First-principles data

Calculations on the Ti-decorated Σ5(001) twist GB in fcc-Ir (replacing Ir, 1.35 solute atoms per nm²) with r2SCAN + Landauer transport (remark: this method missed its lab check on pure metals' clean boundaries; may not be converged) yield an increase in resistance-area product over the clean boundary of 0.075 fΩ m², a specific resistance (resistance × area) of 0.679 fΩ m², a mean electron reflection probability of 57.9 % and a ballistic Landauer conductance per unit area of 0.8531 ×10¹⁵ S/m².
With r2SCAN molecular dynamics, we obtain for the recoil ejection of Cl from the surface of non-crystalline Si3N4 with NH2 and NH, rearranged, then with added HCl at an areal density of 3.4 nm⁻² (kick along the outward normal to the Cl atom, which has no covalent bonds to the surface and lies 1.36 Å below the highest atom, 1.16 nm² cell at 0 K, one trajectory after a recoil of 5.67 eV) (remark: a learned potential made the glass) an atomic-sphere-projected spin magnetic moment of the chlorine at 10.3 fs into the trajectory of 0.00 Bohr magnetons, an atomic-sphere-projected spin magnetic moment of the chlorine at 19.3 fs into the trajectory of 0.00 Bohr magnetons, an atomic-sphere-projected spin magnetic moment of the chlorine at 28.3 fs into the trajectory of 0.00 Bohr magnetons, an atomic-sphere-projected spin magnetic moment of the chlorine at 38.8 fs into the trajectory of 0.00 Bohr magnetons, an atomic-sphere-projected spin magnetic moment of the chlorine at 49.3 fs into the trajectory of 0.00 Bohr magnetons and an atomic-sphere-projected spin magnetic moment of the chlorine at 59.8 fs into the trajectory of 0.00 Bohr magnetons.
Calculations on P42/nmc-phase ZrO2 whose cation sites are 6.25% Nb and whose anion sites are 3.12% N (fully relaxed, single Zr30Nb2O62N2 SQS) with r²SCAN (remark: not checked against measurements) yield a calculated band-gap energy (counting any defect levels) of 3.78 eV.
With optB88-vdW//rev-vdW-DF2, we obtain for the reaction Ta(NH2)Cp(CO)3* → Ta(NH2)Cp(CO)2* + CO* on N-terminated ε-TaN(10-11) (remark: the same calculation in rev-vdW-DF2 missed its lab check; no saddle was found on the path) a barrier along the proposed path, relative to the adsorbed reactant of 0.14 eV.
Calculations on vapor-phase SiHCl insertion into a bond of SiCl4 producing SiHCl2SiCl3 with CCSD(T)//ωB97X-D3(BJ) (remark: the same calculation in ωB97M-V missed its lab check on activation energies) yield a H(TS) − H(separated reactants) at 298 K on the singlet (S = 0) surface of 25.7 kJ/mol.
With HSE06, we obtain for a V_O defect in the vicinity of the interface between a-Al2O3 and the (11-20) surface of ZnO (depth 5.5 Å in ZnO from interface 1, 4 Zn nearest neighbours) (remark: one site in one model; this method missed its lab check; includes rebonding) a mass-weighted distortion ΔQ (+2/0) of 12.1 amu^½ Å.
With ωB97M-V//ωB97X-D3(BJ), we obtain for the gas-phase dissociation YCl2(NiPr2)⁻ (rearranged) → YCl(NiPr2)⁻ (rearranged) + Cl (remark: not checked against measurements) a dissociation energy (T = 0 K) of 5.35 eV.
With harmonic transition-state theory on RPBE//rev-vdW-DF2, we obtain for BH2N(C(CH3)(NCH3))(CH3)* → BHN(C(CH3)(NCH3))(CH3)* + H* on the Ni(111) surface (remark: a lower, chelated state may have been missed) a 200 °C forward rate constant, log10(k/s⁻¹) of 13.0, a 300 °C forward rate constant, log10(k/s⁻¹) of 13.1 and a 400 °C forward rate constant, log10(k/s⁻¹) of 13.1.
With CCSD(T) with measured sublimation enthalpies and rev-vdW-DF2's formation energy of the solid, we obtain for the reaction Cu(P(CH3)3)Cp(g) + 2 AlH3(N(CH3)3)(g) → CuAl(s) + AlCp(g) + 2 N(CH3)3(g) + P(CH3)3(g) + 3 H2(g) a change in enthalpy on reaction, ΔH, at 298 K of 0.77 eV.
Calculations on P on In's site next to P on In's site in zinc-blende InP [F-43m] (charge +1, spin 1/2, about C1 symmetry, nucleus: P with 4 In at 2.56 to 2.59 Å, 4.21 Å from the atom with the most spin) with r2SCAN on HSE06 geometries (remark: this charge is never the stable one; the isotropic part lacks core polarization) yield an isotropic ³¹P hyperfine coupling constant of 101 MHz and a ³¹P anisotropic hyperfine coupling constant b (A∥ = a + 2b) of 7.80 MHz.
With HSE06, we obtain for Mn on La's site in hexagonal La2O3 [P-3m1] (charge 0, spin 2, about C1 symmetry, nucleus: Mn with 4 O at 1.89 to 1.93 Å, part of the defect and with the most spin) (remark: not checked against measurements) a nuclear quadrupole coupling constant of ⁵⁵Mn of 72.2 MHz and a η_EFG of 0.25.
Calculations on low-k OSG hydrolysis in water with NH3 assisting (cluster Si(OH)F2-CH3, Si-C bond broken) (1 M etchant, 3 more waters treated explicitly, associative channel) with LC-ωPBE-D3(BJ)/SMD//B3LYP-D4 (remark: this method missed its lab check) yield an effective activation Gibbs energy at 25 °C (maximum rise above the lowest preceding minimum, reactants included) of 146.7 kJ/mol and a base-10 logarithm of the per-bond Eyring rate in s⁻¹ at 25 °C and an etchant concentration of 1 mol L⁻¹ of -12.9.
Calculations on wurtzite Al0.67Sc0.33N(0001) grown on Pt(111) and capped with W(110), under short-circuit conditions (8 cation planes thick, ordered alloy with zigzag chains of the rarer cation, fcc Pt and bcc W strained to fit the film, abrupt single-domain model, polarized away from the top interface, at the interface that the polarization points toward) with r2SCAN+rVV10 (remark: not checked against measurements; an electrode reconstructed) yield a d(outermost film cations–first electrode plane) of 2.41 Å, a buckling of the first electrode layer of 0.14 Å, a Bader charge summed over the near half of the electrode, per interface area of -5.41 e/nm², a mean Bader charge q_Bader of the film's outermost N of -2.18 e and a largest outward offset of the film's N from its terminal cation layer of -0.48 Å.
Calculations on Ge on Si's site near the interface of SiO2 on Si0.75Ge0.25(001) strained to Si (layer: amorphous SiO2, distance from interface 2: 1.8 Å, bonded atoms: 4 O) with HSE06 (remark: one site in one model) yield an integrated spin density in charge state 0 of 0.00 Bohr magnetons, a minimum bond length at the Ge atom (Ge–O bond), charge state 0 of 1.762 Å and an intrinsic atomic orbital charge, Ge atom, q = 0 of 1.20 e.
Calculations on Co at the coincidence boundary between Mo (110) and Ti (0001) (one impurity atom per 1.05 nm², near-coincidence match of 15:14 surface cells, in-plane rotation 0.4°, misfit accommodated by straining the titanium 1.4% and -0.6%) with RPBE (remark: the same calculation in r2SCAN missed its lab check; an idealized interface, with no sites tried inside the Ti; the partner has distorted; the host has moments that may be an artifact) yield a Rice-Wang embrittlement energy per solute atom, signed negative for embrittlers and positive for cohesion enhancers, solute ending up on the Ti fracture surface of 0.92 eV.
With r²SCAN, we obtain for C diffusion along the coincidence interface of Cu(111) with Si-terminated 3C-SiC(111) (matched at 13:9 surface cells, rotated by 13.9°, SiC strained by -1.4% and -1.4%) (remark: this method missed its lab check; an idealized interface) an Em of interstitial C along [-101] of 0.88 eV and an Em of interstitial C along [1-21] of 0.88 eV.
Calculations on the reaction SiH3CH3* → CH3* + SiH3* on Si-terminated PtSi(011) (axes b < a < c) precovered with 15.8 Si per nm² (1.58 nm² cell) with harmonic transition-state theory on RPBE//rev-vdW-DF2 (remark: the surface itself rearranges; the layer rearranges into a lower form than its reference; the search may have missed a lower arrangement of the layer) yield a log10 kb (s⁻¹ per site, unit coverages) at 300 °C of -14.4.
With PBEsol, we obtain for Ru segregant at the Ta-terminated Ir(111)/WC-type TaN(0001) coincidence interface (areal solute density 1/1.02 nm⁻², commensurate 16:13 surface cells, θ = 13.9°, ε(TaN) = 2.7%, 2.7%) (remark: not checked against measurements; an idealized interface, with no sites tried inside the TaN) a minimum segregation energy over all sites, relative to a substitutional site in bulk Ir (negative if bound) of 0.04 eV.
Calculations on an added O atom (bonded to 2 Si at 1.63 Å with an angle of 148°; 0.6 Å into the Si from the interface) at a regular Si-Si bond with added O (charge 0; 0.9 Å into the Si from the interface) in a stack of Si4O5N2-on-silicon system with (001) substrate orientation with HSE06 ΔSCF (remark: atoms' shifts narrowly missed their lab check; one small model of the interface; includes this model's interface dipole) yield an O 1s chemical shift from the average binding energy in the bulk-like region of the amorphous Si4O5N2 in the absence of the defect of -1.12 eV.
With PBEsol, we obtain for the band of the antisymmetric C-H stretch of CH3 bonded to N (2 modes per cell) at the reacting site after the step SiMe3(NMe2) → SiMe3* + NMe2* on bare InAs(110) (simulation cell of 1.6 nm²) (remark: the product may have lower forms) a bond length averaged over the stretching bonds of 1.107 Å.
With DD-RSH-CAM, we obtain for Cu on Si's site in HfSiO4 [I41/amd] (remark: less sure for a partly filled d or f shell; this method missed its lab check) a (-1/-2) thermodynamic transition level above the valence band edge of 3.45 eV, a (-1/-2) thermodynamic transition level below the conduction band edge of 5.45 eV, a (-2/-3) thermodynamic transition level above the valence band edge of 7.70 eV and a (-2/-3) thermodynamic transition level below the conduction band edge of 1.19 eV.
With TASK, we obtain for N_O near the a-SiO2/a-InGaZnO4 interface (model 2) (depth in a-InGaZnO4 = 3.5 Å, relative to interface 1) (remark: one site in one model; one charge is only metastable; the defect moves or rebonds away from this site; includes a wider rearrangement of the stack; an unsure charge correction; the same calculation in HSE06 missed its lab check) an ε(+6/+5) − E_VBM, a-InGaZnO4 of -2.99 eV.
Calculations on the (Va_Ge + S_Ge) complex in diamond-cubic Ge (ground-state configuration in each charge state) with DD-r2SCAN (remark: the spin is unsure) yield an algebraically smallest eigenvalue of Pij, the elastic dipole tensor, in the 0 charge state (positive if the crystal expands) of -10.9 eV, an intermediate eigenvalue of the elastic dipole tensor in charge state 0 (positive for lattice expansion) of -10.9 eV and a P1 in the 0 charge state (elastic dipole principal values ordered P1 ≥ P2 ≥ P3, positive for dilatation of the crystal) of 1.1 eV.
Calculations on a single Mg-for-Si substitution 3.3 Å under the mixed Ni–Si termination of NiSi(010) (indexed with b < a < c) with rev-vdW-DF2 yield a Δz of Mg from the topmost clean-surface atoms (positive outward) of -3.23 Å, a Mg offset from the lattice site of 0.19 Å, a nearest Mg–Ni separation of 2.46 Å, a nearest Mg–Si separation of 2.75 Å, a partial charge on Mg from Bader analysis of 1.49 e and a maximum host-atom displacement of 0.32 Å.
Calculations on the etch step (*O)SiF3 + H2O(g) → *OH + SiF3(OH)(g) (H2O breaking the last Si-O back bond; once the site has reacted with 2 HF) on α-quartz SiO2(10-10) with 7.6 × 10¹⁴ vicinal silanols cm⁻² (in-plane cell area of 1.31 nm²) with r2SCAN+rVV10 (remark: charges from the smooth valence density) yield an AIM atomic charge of the reacting Si at the TS geometry of 3.28 e and an AIM atomic charge of the reacting H at the TS geometry of 0.66 e.
With RPBE on rescaled r2SCAN geometries, we obtain for an additional O atom in a-Cu50Zr50 (averaged over structural models, ZPE neglected) (remark: not checked against measurements; for H in metallic glasses such barriers are mostly above the measured ones; a learned potential made the glass) an activation energy of permeability (per atom, from triplet-state O2 gas) of -3.36 eV.
With LAK on r2SCAN geometries, we obtain for AlSb (F-43m) at 6.25% S occupancy of the Sb site (1.1×10²¹ S atoms per cm³) (periodic impurity array (q = 0), undoped r2SCAN+rVV10 latt. params., w/o SOC) (remark: not checked against measurements; its carriers are neither clearly free nor bound) a conduction-band velocity normalised to the undoped value, after correction for supercell folding, at the energy to which one electron per dopant would fill the band of 0.89, a spectral weight retained by the unfolded CB at the energy that one electron per dopant would fill it to of 58 %, a S character of the CB (at EF for 1 e⁻ per dopant) of 7.6 % and a projection of the pristine host conduction band onto the atom the dopant replaces, at the Fermi energy assuming one electron per dopant of 3.5 %.
With BEEF-vdW on rescaled rev-vdW-DF2 geometries, we obtain for Zn-for-Ti substitution at one site 0.2 Å below the TiN(100) surface (remark: the same calculation in rev-vdW-DF2 missed its lab check on pure metals; run without spin, though it may be magnetic) a substitutional energy of Zn at the Ti site (μ_Zn and μ_Ti from the pure solids) of 3.45 eV and a ΔE_seg (this site minus the equivalent site at 4.2 Å depth) of -0.55 eV.
Calculations on the gas-phase ligand exchange Mo((CH3)3CN)2Cl2 + SiH3N(CH3)2 → Mo((CH3)3CN)2(N(CH3)2)Cl + SiH3Cl with ωB97M-V//ωB97X-D3(BJ) (remark: not checked against measurements) yield a molar reaction enthalpy ΔrH at T = 298 K of 4.5 kJ/mol, a reaction Gibbs free energy (T = 100 °C, p = 1 bar) of 9.9 kJ/mol, a reaction Gibbs free energy (T = 200 °C, p = 1 bar) of 11.8 kJ/mol, a reaction Gibbs free energy (T = 300 °C, p = 1 bar) of 13.7 kJ/mol and a reaction Gibbs free energy (T = 400 °C, p = 1 bar) of 15.6 kJ/mol.
With RPBE on rescaled r2SCAN geometries, we obtain for a free-standing 1.15 nm diameter [100] nanowire of Al3Zr [I4/mmm] (D023 structure, 24 atoms per repeat, as Al18Zr6, 300 K, current along the wire) (remark: not checked against measurements; functionals differ widely on its moments) a ballistic conductance of 3.44 G₀, a conductance per unit cross-section in the ballistic limit of 0.252 ×10¹⁵ S/m², a per-area ballistic conductance ratio (G/A)/(G/A)_bulk of 0.590, a fraction of bulk conductivity at the same constant scattering time of 0.214 and a G↑/(G↑ + G↓) in the ballistic limit (↑ = majority spin) of 52 %.
Calculations on an O atom (bonded to 2 In and 1 Ga; 3.74 Å from the defect) at an O vacancy holding one H (charge -1; as H on metal; the missing O was bonded to 3 In and 1 Ga; nearest metals In at 1.9 Å, In at 2.0 Å, Ga at 2.1 Å, In at 2.7 Å and Ga at 3.7 Å) in amorphous In-Ga mixed oxide with a molar In-to-Ga ratio of 3:1 with r²SCAN (remark: not checked against measurements; a learned potential made the glass; it may ionize in a larger cell; metals trap two of the electrons, and in HSE06 such forms are almost never as stable as charge +1; without the cell's charged background, about 0.2 eV higher per unit of positive charge; with the core hole its sign may differ) yield an O 1s BE shift (initial state only) vs. mean O BE of the defect-free film of 0.10 eV and a defect-induced initial-state shift in the O 1s binding energy of the same atom of 0.13 eV.
With binary-encounter-Bethe (BEB) theory on G0W0 levels//ωB97X-D3(BJ), we obtain for gaseous CoMe(CO)2 (name: dicarbonyl(methyl)cobalt) (remark: not checked against measurements) a total electron-impact ionization cross section at 10 eV of 0.328 Å², a total electron-impact ionization cross section at 12 eV of 0.894 Å², a total electron-impact ionization cross section at 15 eV of 2.00 Å², a total electron-impact ionization cross section at 20 eV of 4.28 Å², a total electron-impact ionization cross section at 30 eV of 8.24 Å² and a total electron-impact ionization cross section at 50 eV of 11.9 Å².